## low-density amorphous structure of InGaZnO4 at 4.75 grams per cubic centimetre, O atom (bonded to 1 In, 1 Ga and 1 Zn at 1.80 to 2.06 Å), melt-quench model no. 4, without defects
LAK on r2SCAN geometries results
remark: such values missed their lab check; a learned potential made the glass
C_Q(¹⁷O): 3.97 MHz